Crystal; Symmetry; System; Functional; Remark; Result
AlB2-type TaB2; P6/mmm; +2.25% shear strain between [11-20] and [1-100]; PET-MAD-S 1.6 (machine-learned potential); without LO-TO splitting; highest zone-center phonon 856 cm⁻¹
WMoN2; Pmc21; -0.8% biaxial strain in the (010) plane; PET-MAD-S 1.6 (machine-learned potential); -; "energy relative to the unstrained cell 2.291 meV/atom; mean in-plane stress, positive in tension -4.373 GPa"
Cs2Pb2Cl3I3; Pmm2; -; HSE06@PBE; -; calculated smallest direct gap 2.419 eV
BeZn3Se4; P3m1; -; PBEsol; -; formation energy -0.66 eV per atom
CdGeNAs; P3m1; -; PBE0; -; calculated smallest direct gap 1.139 eV
Mn6IrFeN2; Fm-3m; -2.4% biaxial strain in the (001) plane; PBE; doubtful; "density of states within about 0.2 eV of the Fermi level 1.270 states/eV per atom; energy relative to the unstrained cell 26.41 meV/atom"
In3GaSe4; I422; +1.2% biaxial strain in the (110) plane; PBEsol; -; "energy relative to the unstrained cell 1.432 meV/atom; mean in-plane stress, positive in tension 0.774 GPa"
SnGe2Se3; P-3m1; -; SevenNet-l3i5 (machine-learned potential); -; formation energy -0.28 eV per atom
SrGa2TiO6; P4/mmm; -; MACE-MPA-0 (machine-learned potential); -; volume 11.2 Å³ per atom
MgCdZn2O4; P3m1; +1.5% biaxial strain in the (0001) plane, other dimensions held; PBE+D3(BJ); -; electron effective mass 0.17 electron masses
Zr2InTe3; P-3m1; -; PET-OMat-S (machine-learned potential); -; volume 28.9 Å³ per atom
Ge2C3; R3m; at 6 GPa; r2SCAN+rVV10; -; calculated band gap 0.00 eV